Simulation summary

## Sc3PdNi2 in P4/mmm
DFT (PBEsol) results
density of states within about 0.2 eV of the Fermi level: 0.607 states/eV per atom